formula & space group & functional & result \\
\hline
Ti2Cu3Si & P63/mmc & r²SCAN & states at the Fermi level per eV per atom of its element (Ti 3d) 0.77; states at the Fermi level per eV per atom of its element (Cu 3d) 0.097; states at the Fermi level per eV per atom of its element (Si 3p) 0.16 \\
Sc₂Zr₃Sn₄ & P2₁/c, no. 14 & r²SCAN & states at the Fermi level per eV per atom of its element (Sc 3d) 0.87; states at the Fermi level per eV per atom of its element (Zr 4d) 1.06; states at the Fermi level per eV per atom of its element (Sn 5s) 0.007; states at the Fermi level per eV per atom of its element (Sn 5p) 0.099 \\